Computed values

α-Al2O3, aluminum-site nickel, charge 0, spin 1/2, about C1 symmetry, nucleus: O with 3 Al at 1.85 to 1.96 Å and 1 Ni at 1.98 Å, 1.98 Å from the atom with the most spin | DD-PBE0 on HSE06 geometries | ¹⁷O hyperfine coupling (A_xx + A_yy + A_zz)/3: -33.6 MHz | ¹⁷O anisotropic hfi parameter (A∥ − a)/2: -7.59 MHz | nuclear quadrupole coupling constant of ¹⁷O: 2.65 MHz | local spin population from Voronoi analysis: 0.035 electrons